| compound | case | method | remark | C-H distance in the transition state (breaking bond) [Å] | magnitude of the transition state's imaginary frequency (rigid slab) [cm-1] | net Bader charge on the adsorbate in the transition state [e] | zero-point correction to the forward barrier [eV] |
|---|---|---|---|---|---|---|---|
| decomposition of surface-bound HCOOH to surface-bound COOH and H on Ir(111) with 7.8 coadsorbed CO per nm² | cell cross-section 1.03 nm^2 | rev-vdW-DF2 | the layer rearranges into a higher form than its reference, and a lower one may exist; the saddle is mainly another motion than the bond's breaking | 1.17 | 101 | -0.31 | -0.08 |